Computed values

We ran HSE06 on H interstitial near the o-HfO2(100)/a-SiO2 interface (1.0 Å into the amorphous SiO2 from interface 2, bonded to 1 O at charge +1, bonded to 1 Hf + 1 Si at charge -1) (remark: one site in one model; a metastable level; the H stays a proton, with its electrons on the stack's own atoms; this method missed its lab check; includes rebonding) and found that its vertical level above valence band of orthorhombic HfO2 (charge -1 to 0) is 0.18 eV, its relaxation energy after the vertical transition (charge -1 to 0) is 3.40 eV and its mass-weighted displacement ΔQ between the charge states (0/-1) is 11.6 amu^½ Å.
We ran HISS on a pair made of a Sn-for-In substitution and a W-for-In substitution in InGaZnO4 (space group No. 10) (with its cations ordered, on the In site with 6 O neighbours at a mean 2.19 Å and the In site with 6 O neighbours at a mean 2.19 Å, net spin 1 μB at charge +3 and 2 μB at charge +2, in a metastable form at charge +3) (remark: the pair isn't bound at some charges) and found that its mass-weighted displacement ΔQ between the charge states (+3/+2) is 2.43 amu^½ Å and its largest displacement of an atom between the charge states (+3/+2) is 0.16 Å.
When a hydroxyl's O at interstitial H (charge +1) in amorphous multicomponent oxide with In, Ga and Zn cations in a mole ratio of 2:2:1 is calculated with r²SCAN with a full core hole (remark: such values missed their lab check; a learned potential made the glass; some sites include a lasting rearrangement of the glass), the onset of the O K-edge absorption (where the cross-section reaches 0.25 Mb, with 1 eV broadening, calibrated to ZnO's measured peak, mean over the 3 sites where it's bonded to 2 In and 1 Ga) is 533.84 eV, the onset of the O K-edge absorption (where the cross-section reaches 0.25 Mb, with 1 eV broadening, calibrated to ZnO's measured peak, mean over the 4 sites where it's bonded to 2 In and 1 Zn) is 533.32 eV, the onset of the O K-edge absorption (where the cross-section reaches 0.25 Mb, with 1 eV broadening, calibrated to ZnO's measured peak, mean over the 4 sites where it's bonded to 3 In) is 533.02 eV, the onset of the O K-edge absorption (where the cross-section reaches 0.25 Mb, with 1 eV broadening, calibrated to ZnO's measured peak, mean over the 5 sites where it's bonded to 1 In and 1 Ga) is 533.51 eV, the onset of the O K-edge absorption (where the cross-section reaches 0.25 Mb, with 1 eV broadening, calibrated to ZnO's measured peak, mean over the 4 sites where it's bonded to 1 In, 1 Ga and 1 Zn) is 533.98 eV and the onset of the O K-edge absorption (where the cross-section reaches 0.25 Mb, with 1 eV broadening, calibrated to ZnO's measured peak, mean over the 3 sites where it's bonded to 1 In and 1 Zn) is 533.15 eV.
We ran RPBE on rescaled rev-vdW-DF2 geometries on P out-diffusion at the Si-terminated C49-TiSi2(021) surface (axes a < c < b, 1.2 P atoms/nm², from its most stable site up to 2.37 Å deep to that on the surface) (remark: not checked against measurements; the real surface would probably be partly covered by its own adatoms; a host atom moved far off its site; metastable, as a structure with a displaced host atom lies over 1 eV lower; the saddle leads to a state with a displaced host atom; not the effective barrier, as the route passes a lower minimum that would trap the atom) and found that its energy of the saddle point relative to the starting site (without zero-point energy) is 0.02 eV.
When gaseous HfO (name: hafnium monoxide) is calculated with binary-encounter-Bethe (BEB) theory on G0W0 levels//ωB97X-D3(BJ) (remark: not checked against measurements), the total electron-impact ionization cross section at 8 eV is 0.0921 Å², the total electron-impact ionization cross section at 10 eV is 0.889 Å², the total electron-impact ionization cross section at 12 eV is 1.65 Å², the total electron-impact ionization cross section at 15 eV is 3.00 Å², the total electron-impact ionization cross section at 20 eV is 4.60 Å² and the total electron-impact ionization cross section at 30 eV is 6.20 Å².
We ran PBEsol ΔSCF on r²SCAN+rVV10 geometries on a Si atom (in Cl5Si2; bonded to 2 Cl and Si, and to O of the surface) of the adsorbed product of the step O-H* + Si2Cl6 → O-Si(SiCl3)Cl2* + HCl (SiCl3 = trichlorosilyl) on GaN(0001), with OH on three in four of the top Ga atoms and H2O on the rest (coverage 0.95 per nm²) (remark: its lab check passed, but had no case like this; the slab has an unscreened polarization field; the surface is metastable, as it has a lower form; the slab's own field lowers the top's lines by roughly 0.2 eV against the substrate's; the product may have lower forms) and found that its core-level Si 2p3/2 binding energy (from the vacuum level of the adsorbate-free surface, calibrated to one measured line) is 107.00 eV.
We ran HSE06 on r²SCAN geometries on an In atom (with a share of the trapped electrons; neighbours O at 2.08, 2.11 and 2.27 Å; nearest metal Ga at 2.65 Å; 1.47 Å from the defect) at an O vacancy with one H 3.3 Å away (charge -1; as H on metal; the missing O was bonded to 1 In and 2 Ga; the metals nearest to the vacant site are In at 1.5 Å, Ga at 1.7 Å, Ga at 2.7 Å, Ga at 3.5 Å and In at 3.7 Å) in amorphous In-Ga-O with In:Ga = 1:1 (remark: such values missed their lab check, which had only other elements; a learned potential made the glass; metals trap two of the electrons, and in HSE06 such forms are almost never as stable as charge +1) and found that its quadrupole coupling C_Q of ¹¹⁵In is -446 MHz and its field-gradient asymmetry η is 0.82.
When Al_Si at the coincidence interface of tetragonal WSi2(110) with 3C-SiC(111) terminated by Si (one solute atom per 0.71 nm², matched at 4:9 surface cells, rotated by 0.2°, SiC strained by -1.7% and -2.5%) is calculated with RPBE (remark: not checked against measurements; an idealized interface, with no sites tried inside the SiC), the segregation energy from a substitutional site in bulk WSi2 (negative if bound) (most stable site) is 0.12 eV.
When N in an interstitial position in WSi2 (space group No. 139) (under 1 bar of N2, if no compound forms) is calculated with r²SCAN+rVV10 on rescaled r²SCAN geometries (remark: not checked against measurements), the log10 of the solubility in N atoms per host atom (100 °C) is -46.9, the log10 of the solubility in N atoms per host atom (400 °C) is -28.0 and the log10 of the solubility in N atoms per host atom (800 °C) is -19.2.
When H interstitial in an amorphous In-Ti mixed oxide (In:Ti = 5:1 by moles of metal) (155-atom sample no. 2) is calculated with DD-PBE0 (remark: a learned potential made the glass; not checked against measurements), the transition level below conduction band (+1/-1, between each charge's most stable site, counting only the hydride at -1) is -0.71 eV and the transition level below conduction band (+1/-1, between each charge's most stable site) is -0.19 eV.
We ran DD-r²SCAN on a Sc-for-Si substitution in sinoite (Si2N2O) (net spin 2 μB at charge +1 and 1 μB at charge 0) (remark: such barriers missed their lab check, and real ones can be far lower) and found that its classical capture barrier from the configuration-coordinate curves (hole capture at charge 0) is 0.00 eV and its Marcus capture barrier (hole capture at charge 0) is 0.00 eV.
When the recoil ejection of AlF from the surface of F/Al(111) at a coverage of 7.3 atoms/nm² (kick along the outward normal to the group AlF as a whole, which has 3 Al-F bonds to the surface and whose Al lies 1.58 Å below the highest atom, 0.83 nm² cell at 0 K) is calculated with r²SCAN+rVV10 on r²SCAN geometries (remark: the same calculation in r2SCAN missed its lab check on differences between elements' cohesive energies), the frozen-atom removal energy (to take neutral AlF far away with every atom frozen) is 6.99 eV.
We ran BEEF-vdW on rev-vdW-DF2 geometries on an ordered monolayer of the amine C12H27N (R-NH2 → RNH2*, R = dodecyl) on clean Nb(110) (4.34 molecules per nm², 1 per cell) (remark: this kind of calculation missed its lab check; such changes were mostly too negative) and found that its change in work function on coating is -2.58 eV.
When an O atom (of a hydroxyl; neighbours In at 2.18 Å (which has 6 O), In at 2.29 Å (6 O), In at 2.56 Å (6 O); H at 0.975 Å; 0.97 Å from the defect) at interstitial H (charge +1; as a hydroxyl; nearest metals Zn at 2.5 Å, In at 2.6 Å, In at 2.7 Å, In at 2.9 Å and In at 3.1 Å) in amorphous In-Zn-O with In:Zn = 5:1 is calculated with HSE06 ΔSCF on r²SCAN geometries (remark: a learned potential made the glass; without the cell's charged background, about 0.2 eV higher per unit of positive charge), the core-level O 1s binding-energy shift (relative to its element's mean in the defect-free film) is 1.12 eV.
When the band of the symmetric C-H stretch of CH3 bonded to C (2 modes per cell) at the reacting site after the step O-SiMe3* + AlMe2(OiPr) → O-AlMe(OiPr)* + SiMe4 (earlier: SiMe3(NMe2) binds at O-H and loses NMe2 as HNMe2) on α-cristobalite SiO2(101) with 4.9 single silanols per nm² (1.6 nm² cell) is calculated with r²SCAN+rVV10 (remark: the product may have lower forms), the mean length of the stretching bonds is 1.093 Å and the Cartesian force constant between the bond's two atoms (along the bond) is 29.8 eV/Å².
We ran r2SCAN on the 48 Ga atoms in amorphous In-Ga-O with In:Ga = 1:2 (defect-free, quenched sample 3) (remark: such values missed their lab check; a learned potential made the glass) and found that its mean size of the quadrupole coupling C_Q of ⁷¹Ga (over all) is 17.0 MHz, its mean size of the quadrupole coupling C_Q of ⁷¹Ga (over the 26 bonded to 4 O) is 17.4 MHz, its mean size of the quadrupole coupling C_Q of ⁷¹Ga (over the 18 bonded to 5 O) is 17.4 MHz and its mean size of the quadrupole coupling C_Q of ⁷¹Ga (over the 4 bonded to 6 O) is 11.9 MHz.
When interstitial H in amorphous Ga-Zn oxide (Ga:Zn = 5:1) (174-atom sample no. 2) is calculated with HSE06 + transition-state theory with r²SCAN prefactors (remark: a learned potential made the glass; the activation energy is too high, to judge by measurements), the activation energy of the defect's diffusivity (charge +1, 100 to 400 °C) is 0.73 eV.
We ran r²SCAN-D4//ωB97X-D3(BJ) on the gas-phase reaction Mo(N(CH3)2)4 + Si(NH2)4 → Mo(NHSi(NH2)3)(N(CH3)2)3 + HN(CH3)2 (second reactant: a molecular model of an amino group; surface modeled: silicon nitride) (remark: not checked against measurements; another of the model's groups binds in the highest saddle, which may lie too low) and found that its activation enthalpy at 298 K (from separated reactants, singlet path) is 28.4 kJ/mol.
When an O atom (bonded to 1 Ga at 1.85 Å, 1 Zn at 2.01 Å and 1 In at 2.13 Å; 3.1 Å from the defect's centre; 4.5 Å into the amorphous InGaZnO4 from the interface) at an O vacancy with added F (charge +1; 1.9 Å into the amorphous InGaZnO4 from the interface) in a stack of a-SiO2/a-InGaZnO4 stack (model 2) is calculated with PBEsol ΔSCF on HSE06 geometries (remark: atoms' shifts narrowly missed their lab check; one small model of the interface), the core-level O 1s binding-energy shift (relative to the mean line inside the amorphous InGaZnO4 without the defect) is 0.09 eV, the initial-state part of the O 1s shift (relative to the mean line inside the amorphous InGaZnO4 without the defect) is 0.20 eV and the final-state (screening) part of the O 1s shift (relative to the mean line inside the amorphous InGaZnO4 without the defect) is -0.11 eV.
We ran r2SCAN on an O atom (bonded to 2 In and 2 Zn; 3.36 Å from the defect) at an O vacancy (charge 0; the missing O was bonded to 2 In and 2 Zn; nearest metals In at 1.5 Å, Zn at 1.8 Å, Zn at 2.2 Å, Ga at 3.0 Å and In at 3.1 Å) in amorphous In-Ga-Zn oxide (In:Ga:Zn = 1:1:4) (remark: not checked against measurements; a learned potential made the glass; with the core hole its sign may differ) and found that its initial-state O 1s binding-energy shift (relative to its element's mean in the defect-free film) is -0.21 eV and its initial-state O 1s binding-energy shift (relative to the same atom without the defect) is -0.21 eV.
We ran LAK on r²SCAN geometries on an O atom (bonded to 3 In; 2.48 Å from the defect) at an O vacancy (charge +2; the missing O was bonded to 3 In and 1 Zn; nearest metals In at 2.5 Å, In at 2.6 Å, Zn at 2.7 Å, In at 2.9 Å and In at 3.4 Å) in amorphous multicomponent oxide with In, Ga and Zn cations in a mole ratio of 3:1:1 (remark: such values missed their lab check; a learned potential made the glass) and found that its quadrupole coupling C_Q of ¹⁷O is 4.09 MHz.
We ran r²SCAN ΔSCF on r²SCAN+rVV10 geometries on a surface Hf atom (bonded to H and 6 O; 1.1 Å below the adsorbate-free surface's top heavy atom) beside reacted trisilylamine (split into H8NSi3 (on Hf and O) and H (on Hf)) on bare m-HfO2(001) surface (coverage 0.95 per nm²) (remark: its lab check passed, but had no case like this; the surface is metastable, as it has a lower form; its calibration, in a metal, may not carry over; other products may be lower; less sure for a transition metal in a compound) and found that its core-level Hf 4f7/2 binding energy (from the vacuum level of the adsorbate-free surface, calibrated to one measured line) is 22.11 eV.
We ran r²SCAN+rVV10//rev-vdW-DF2 on the CH3* → CH2* + H* elementary reaction on Si-terminated PtSi ((011) facet, axes b < a < c) with an Si precoverage of 15.8 per nm² (1.58 nm² cell) (remark: the same calculation in rev-vdW-DF2 missed its lab check on clean surfaces' barriers; the barrier may be too high, as the path starts above the reactants' lowest state; the surface itself rearranges; the search may have missed a lower arrangement of the layer) and found that its energy of the transition state less that on the clean surface, both relative to the gas is 0.62 eV.
We ran r2SCAN on a Ga atom (with a share of the trapped electrons; neighbours O at 1.89, 1.94 and 1.95 Å; nearest metal Ga at 2.60 Å; 2.54 Å from the defect) at interstitial H (charge -1; as a hydroxyl; nearest metals Ga at 2.4 Å, Ga at 2.4 Å, Ga at 2.5 Å, In at 2.6 Å and Ga at 2.8 Å) in amorphous multicomponent oxide with In, Ga and Zn cations in a mole ratio of 1:4:1 (remark: such values missed their lab check; a learned potential made the glass; metals trap two of the electrons, and in HSE06 such forms are almost never as stable as charge +1; includes a lasting rearrangement of the glass) and found that its quadrupole coupling C_Q of ⁷¹Ga is 34.3 MHz and its field-gradient asymmetry η is 0.42.